Computed values

Crystal, System, Method, Remark, Height above the adsorbate-free surface's top heavy atom [Å]
amorphous SiO2 with 4.1 OH per nm², "O atom (in C12H28HfO4; bonded to C and Hf; O-C 1.41 Å, O-Hf 1.93 Å; one of 2 alike) of reacted Hf(OiPr)4 (split into C9H21HfO3 (on O) and C3H7O (on Si)), coverage 0.34 per nm²", r2SCAN+rVV10, "one small patch, and a learned potential made the glass; the surface is metastable, as it has a lower form; other products may be lower", 2.3